We ran r2SCAN+rVV10 on rescaled rev-vdW-DF2 geometries on the outward F diffusion step at the CoSi2(110) surface terminated by Co and Si (F coverage 4.9 atoms/nm² (4 per cell), most weakly bound atom moving from its most stable subsurface site (depth ≤ 2.15 Å) to its most stable surface site, the rest staying adsorbed) (remark: not checked against measurements; metastable, as a structure with a displaced host atom lies over 1 eV lower; not the effective barrier, as the route passes a lower minimum that would trap the atom) and found that its energy of the saddle point relative to the starting site, without zero-point energy is 0.47 eV.